DFT results

Formula	System	Functional	Remark	Result
C at the Ru(0001)/N-terminated wurtzite AlN(000-1) coincidence interface	one solute per 0.76 nm² of interface, lattice-matched at 4:3 surface cells with a 30° twist, mismatch strain of 0.5% and 0.5% taken up by AlN	r2SCAN	not checked against measurements; an idealized interface, with no sites tried inside the AlN; includes a transfer of charge that parted faces wouldn't have	free-surface segregation energy from an interstitial site in bulk Ru (negative if bound) (solute on the AlN fracture surface) -2.50 eV
H-doped (11-24)[1-100] symmetric tilt GB in hcp Ru	solute concentration at the boundary of 1 atom/0.65 nm²	r2SCAN	not checked against measurements; the host has moments that may be an artifact	free-surface segregation energy from an interstitial site in bulk Ru (negative if bound) (solute at its most stable site on either fracture surface) -0.92 eV